We ran DFT-r2SCAN on K<sub>2</sub>YbHgF<sub>6</sub> [C2] and found that its 3p orbital population per K atom (occupied states) is 6.0, its potassium 3p band centre (filled states only, Fermi level at zero) is -13.17 eV, its 5d orbital population per Yb atom (occupied states) is 1.0, its ytterbium 5d band centre (filled states only, Fermi level at zero) is -5.06 eV, its 4f orbital population per Yb atom (occupied states) is 13.1 and its ytterbium 4f band centre (filled states only, Fermi level at zero) is -1.86 eV. When Ce<sub>2</sub>TcNi<sub>3</sub>Si<sub>4</sub> [P-4m2] is calculated with DFT-r2SCAN, the avg. Bader vol. (Ce) is 18.7 Å3, the avg. Bader vol. (Tc) is 18.5 Å3, the avg. Bader vol. (Ni) is 14.4 Å3 and the avg. Bader vol. (Si) is 14.7 Å3. When Na<sub>2</sub>LiMgH<sub>5</sub> [Cmc2<sub>1</sub>] is calculated with DFT-r2SCAN, the conduction-band density-of-states effective mass is 2.6 mₑ, the effective DOS N<sub>c</sub> (T = 300 K) is 1.1e+20 cm^-3, the energy separation between the two lowest conduction bands is 0.44 eV, the hole effective mass m<sub>p</sub>* is 1.6 mₑ, the hole density-of-states effective mass is 2.8 mₑ and the effective density of states in the valence band at 300 K is 1.2e+20 cm^-3. We ran r2SCAN+rVV10 on Cl [Cmce] and found that its shear modulus μ is 6.7 GPa, its modulus of elasticity is 17.0 GPa, its Poisson's ratio (μ) is 0.27, its ρ<sub>calc</sub> is 2.30 g cm⁻³, its K is 11.8 GPa and its Ranganathan–Ostoja-Starzewski anisotropy index is 3.9. Experimentally, it has a density of 2.03 g/cm³ (solid, solid state) and a bulk modulus of 14.2 GPa (solid).